{"compound": "alpha-calcium difluoride", "system": "N_i diffusion, path: the lowest for long-range travel, charge -1", "method": "HSE", "remark": "not checked against measurements", "migration barrier [eV]": 0.52}
{"compound": "hexagonal titanium aluminum nitride Ti2AlN", "space_group": "P63/mmc", "system": "vacancy-mediated migration of Cd, Al-site substitutional–vacancy pair, vacancy also on the Al site", "method": "r²SCAN", "remark": "not checked against measurements; activation energies built on it missed their lab check", "migration barrier (within the (001) plane) [eV]": 0.77, "top of the highest hop in which the guest moves (above the lowest guest-vacancy pair) [eV]": 0.69}
{"compound": "wurtzite beryllium monoxide", "system": "S_i diffusion, path: the lowest for long-range travel, charge -2", "method": "GGA-PBEsol", "remark": "not checked against measurements", "migration barrier [eV]": 3.34, "migration volume (positive if pressure raises the barrier) [Å³]": 2.9, "slope of the migration barrier with tensile biaxial strain in the (001) plane [meV/%]": -217, "slope of the migration barrier with tensile strain under uniaxial stress along [100] (minimum over orientations) [meV/%]": -204, "slope of the migration barrier with tensile strain under uniaxial stress along [100] (maximum over orientations) [meV/%]": 70}
{"compound": "diffusion of the interstitial N along the coincidence interface of Al3Sc(111) with N-terminated WC-type TaN(0001)", "system": "matched at 1:4 surface cells, rotated by 0°, TaN strained by -1.6% and -1.6%", "method": "GGA-PBEsol", "remark": "the same calculation in r2SCAN missed its lab check; an idealized interface", "migration barrier (along [10-1]) [eV]": 0.53, "migration barrier (along [-12-1]) [eV]": 0.53, "migration barrier in the easiest direction minus the bulk's [eV]": -0.57, "migration barrier in the easiest direction minus the bulk's, plus the segregation energy [eV]": -0.65}
{"compound": "trigonal niobium subnitride", "space_group": "P-31m", "system": "Ir_i diffusion", "method": "PBEsol on r²SCAN geometries", "remark": "not checked against measurements; a lower, disordered structure isn't counted", "migration barrier (within the (001) plane) [eV]": 0.65, "migration barrier (in all three dimensions) [eV]": 1.96, "solution energy at the highest saddle (against bulk Ir) [eV]": 6.73}
{"compound": "diffusion of the interstitial B along the Σ11 (113)[1-10] symmetric tilt grain boundary in fluorite NiSi2", "method": "r²SCAN", "remark": "not checked against measurements; a path might leave an antisite behind; some host atoms leave their sites in the lowest form", "migration barrier (along [1-10]) [eV]": 1.53, "migration barrier in the easiest direction minus the bulk's [eV]": 1.37, "migration barrier in the easiest direction minus the bulk's, plus the segregation energy [eV]": -1.90}
{"compound": "diffusion of the pair of substitutional Mo and a vacancy on Al sites along the (211) twin boundary in θ-CuAl2", "method": "r²SCAN", "remark": "not checked against measurements; a lower path may exist", "migration barrier (along [01-1]) [eV]": 1.50, "migration barrier (in the plane, perpendicular to [01-1]) [eV]": 1.50, "migration barrier in the easiest direction minus the bulk's [eV]": 0.03, "migration barrier in the easiest direction minus the bulk's, plus the segregation energy [eV]": -0.67}
{"compound": "hexagonal tantalum nitride Ta5N6", "space_group": "P63/mcm", "system": "Si_i diffusion", "method": "HSE06 on r²SCAN geometries", "remark": "not checked against measurements; a lower path may be missing; may be a little too low, as the path may rely on the cell's periodic images; a hybrid on so coarse a k-mesh is unreliable in a metal", "migration barrier (within the (001) plane) [eV]": 2.92}
{"compound": "trigonal divanadium nitride", "space_group": "P-31m", "system": "Rh_i diffusion", "method": "PBEsol on r²SCAN geometries", "remark": "not checked against measurements", "migration barrier (within the (001) plane) [eV]": 2.06, "migration barrier (in all three dimensions) [eV]": 2.98, "solution energy at the highest saddle (against bulk Rh) [eV]": 6.55}
{"compound": "TiTaN2", "space_group": "I41/amd", "system": "Fe migration by the vacancy mechanism, an ordered alloy, on N's site, paired with a vacancy of N", "method": "PBEsol on r²SCAN geometries", "remark": "not checked against measurements; activation energies built on it missed their lab check", "migration barrier (along [010]) [eV]": 2.14, "upper bound on the migration barrier (in all three dimensions) [eV]": 2.22, "top of the highest hop in which the guest moves (above the lowest guest-vacancy pair) [eV]": 0.93}
{"compound": "cubic ruthenium monosilicide", "space_group": "Pm-3m", "system": "vacancy-mediated migration of Co, Si-site substitutional–vacancy pair, vacancy also on the Si site", "method": "optB86b-vdW on r²SCAN geometries", "remark": "not checked against measurements; a structure wasn't relaxed in its final electronic state; activation energies built on it missed their lab check", "migration barrier (in all three dimensions) [eV]": 3.03, "top of the highest hop in which the guest moves (above the lowest guest-vacancy pair) [eV]": 3.03}
{"compound": "hexagonal niobium(III) nitride", "space_group": "P-6m2", "system": "Sb_i diffusion", "method": "r²SCAN", "remark": "not checked against measurements; a lower path may be missing", "migration barrier (within the (001) plane) [eV]": 4.04, "upper bound on the migration barrier (in all three dimensions) [eV]": 4.22, "solution energy at the highest saddle (against bulk Sb) [eV]": 17.66, "migration barrier as a true interstitial, never resting on a host atom's site [eV]": 2.35}